Compound  Case  Functional  Remark  Common logarithm of the transition-state theory (TST) rate per bond per second with 1 molar pre-associated etchant at 80 °C
aqueous oxidation of the Si-Si bond of Si(SiH3)3-SiH3 (a silicon cluster model) by peracetic acid with HF  multi-step oxidation pathway, 3 extra explicit waters, 1 mol L⁻¹ pre-associated etchant  LC-ωPBE-D3(BJ)/SMD//B3LYP-D4  this method missed its lab check; the change with temperature is unreliable  -7.5